Calculated properties

Task: estimate the DD-PBE0 on HSE06 geometries result for Cu on Hf's site in HfSiO4 (I41/amd) (charge -1, spin 1, about C2v symmetry, nucleus: O with 1 Si at 1.62 Å, 1 Cu at 2.18 Å and 1 Hf at 2.19 Å, 2.18 Å from the atom with the most spin, mean of 2 alike).
Answer: isotropic ¹⁷O hyperfine constant A<sub>iso</sub> -24.6 MHz, ¹⁷O dipolar hyperfine coupling T (A∥ = a<sub>iso</sub> + 2T) -5.35 MHz, e²qQ/h for ¹⁷O 3.72 MHz and net spin within the atom's Voronoi cell 0.059 electrons

Task: estimate the HSE06 result for the Ru<sub>Zr</sub> defect in baddeleyite (ZrO<sub>2</sub>) (charge 0, spin 1, about C1 symmetry, nucleus: O with 3 Zr at 2.07 to 2.15 Å, 2.8 Å from the atom with the most spin).
Answer: isotropic ¹⁷O hyperfine constant A<sub>iso</sub> -5.58 MHz, ¹⁷O dipolar hyperfine coupling T (A∥ = a<sub>iso</sub> + 2T) -2.17 MHz, e²qQ/h for ¹⁷O 1.76 MHz, asymmetry parameter η 0.38, net spin within the atom's Voronoi cell 0.025 electrons and N<sub>s</sub>↑ − N<sub>s</sub>↓ in the atom's PAW sphere 0.001 electrons